First-principles data

| Formula | Space group | Case | expt. | Method | Result |
|---|---|---|---|---|---|
| Sc5Ga2Sb | Cmcm | - | - | r²SCAN+rVV10 | density 4.71 g/cm³; energy above competing phases -16 meV/atom; cohesive energy 4.51 eV/atom; states at Fermi level 0.48 per eV per atom |
| Sr3CaN2Cl2 | Cm | - | - | optB86b-vdW | density 3.85 g/cm³; energy above competing phases 12 meV/atom |
| terbium antimonide | Pm-3m | - | - | r2SCAN | density 8.49 g/cm³; energy above competing phases 441 meV/atom; states at Fermi level 0.53 per eV per atom |
| Dy3Ni7Be2 | R-3m | - | - | r2SCAN | density 9.42 g/cm³; energy above competing phases -5 meV/atom; states at Fermi level 0.41 per eV per atom |
| BaMg2Sb2O8 | R-3 | - | - | r2SCAN | density 4.99 g/cm³; energy above competing phases 170 meV/atom; cohesive energy 4.74 eV/atom |
| VTcAl | P-3m1 | - | - | r2SCAN | density 6.98 g/cm³; energy above competing phases 153 meV/atom; cohesive energy 5.17 eV/atom; states at Fermi level 0.96 per eV per atom |
| K3Tl3Bi2 | Cmcm | - | - | r2SCAN | density 6.24 g/cm³; energy above competing phases 0 meV/atom; cohesive energy 2.01 eV/atom; states at Fermi level 0.25 per eV per atom |
| LiLa3Ir8 | R3m | - | - | r2SCAN | density 14.73 g/cm³; energy above competing phases 34 meV/atom; cohesive energy 6.47 eV/atom; states at Fermi level 0.99 per eV per atom |
| Dy2TeSe2 | Immm | - | - | HSE06 | density 6.32 g/cm³; energy above competing phases 10 meV/atom |
| NaGe2N3 | Cmc21 | - | - | r2SCAN | density 4.78 g/cm³; energy above competing phases -124 meV/atom; cohesive energy 4.21 eV/atom |
| K2CuP | Cmcm | - | - | r2SCAN | density 2.76 g/cm³; energy above competing phases -28 meV/atom; cohesive energy 2.68 eV/atom |
| strontium subnitride | R-3m | - | density 3.547 g/cm³ (X-ray) | vdW-DF-cx | density 3.66 g/cm³; energy above competing phases -90 meV/atom; states at Fermi level 0.33 per eV per atom |
| Ta6Nb5 | C2/m | - | - | r²SCAN+rVV10 | density 13.08 g/cm³; energy above competing phases 5 meV/atom; cohesive energy 7.63 eV/atom; states at Fermi level 1.26 per eV per atom |
| Li2HgSiO4 | I-42m | - | - | r2SCAN | density 5.75 g/cm³; energy above competing phases 22 meV/atom; cohesive energy 4.59 eV/atom |
| agmantinite (Ag2MnSnS4) | - | - | density 4.574 g/cm³ (agmantinite, orthorhombic, calculated from X-ray cell) | r2SCAN | density 4.55 g/cm³; energy above competing phases 5 meV/atom; cohesive energy 3.53 eV/atom |
| Ti4N | C2/m | - | - | r2SCAN | density 4.71 g/cm³; energy above competing phases 14 meV/atom; cohesive energy 5.57 eV/atom; states at Fermi level 0.48 per eV per atom |
| La2CuAg | Amm2 | - | - | r2SCAN | density 6.90 g/cm³; energy above competing phases 33 meV/atom; cohesive energy 3.84 eV/atom; states at Fermi level 0.84 per eV per atom |
| Mg2CdZnS4 | I-42m | - | - | r2SCAN | density 3.28 g/cm³; energy above competing phases 22 meV/atom; cohesive energy 3.49 eV/atom |
| orthorhombic lanthanum chromite | - | - | density 6.74 g/cm³ (perovskite) | r²SCAN+U | density 6.73 g/cm³; energy above competing phases -127 meV/atom |
| Dy12Ge5S28 | P1 | - | Dy6Ge2.5S14 (alloy, hexagonal, P63): density 5.59 g/cm³ (calculated from X-ray cell) | r²SCANh | density 5.56 g/cm³; energy above competing phases 12 meV/atom |
| Pr4Ni2InB6 | R-3m | - | - | r2SCAN | density 7.02 g/cm³; energy above competing phases 41 meV/atom; states at Fermi level 0.30 per eV per atom |
| TiMn | Pm-3m | no spin | - | r2SCAN | density 6.58 g/cm³; cohesive energy 3.97 eV/atom; states at Fermi level 0.966 per eV per atom |
| MnSc2Se4 | Fd-3m | - | - | r2SCAN | density 4.45 g/cm³; energy above competing phases -4 meV/atom; cohesive energy 4.74 eV/atom |
| Sc2Ir | Fd-3m | - | - | r2SCAN | density 8.11 g/cm³; energy above competing phases 49 meV/atom; cohesive energy 5.86 eV/atom; states at Fermi level 1.08 per eV per atom |
| Y2Zr3Si4 | P21/c | - | - | r2SCAN | density 5.15 g/cm³; energy above competing phases -27 meV/atom; cohesive energy 5.83 eV/atom; states at Fermi level 0.61 per eV per atom |
| CaZrSi2O7 | C2 | - | density 3.62 g/cm³ (gittinsite, calculated from X-ray cell) | r2SCAN | density 3.64 g/cm³; energy above competing phases 9 meV/atom; cohesive energy 6.71 eV/atom |
| βII-lithium zinc silicate | - | - | - | r2SCAN | density 3.54 g/cm³; energy above competing phases -36 meV/atom; cohesive energy 5.08 eV/atom |
| Li6In3Sn | P21/m | - | - | r2SCAN | density 4.36 g/cm³; energy above competing phases 40 meV/atom; cohesive energy 2.35 eV/atom; states at Fermi level 0.30 per eV per atom |
| Zr4Si3Sb5 | P-4m2 | - | - | r2SCAN | density 6.87 g/cm³; energy above competing phases 27 meV/atom; cohesive energy 4.75 eV/atom; states at Fermi level 0.29 per eV per atom |
| Li5Ni3N3 | P-62m | - | - | r2SCAN | density 3.34 g/cm³; energy above competing phases -35 meV/atom; cohesive energy 3.69 eV/atom; states at Fermi level 0.30 per eV per atom |
| Na4SnO3 | Cc | - | - | r²SCAN+rVV10 | density 3.30 g/cm³; energy above competing phases -22 meV/atom; cohesive energy 3.63 eV/atom |
| In3AsSe2 | I4/mmm | - | - | r²SCAN+rVV10 | density 6.71 g/cm³; energy above competing phases 77 meV/atom; cohesive energy 3.21 eV/atom; states at Fermi level 0.28 per eV per atom |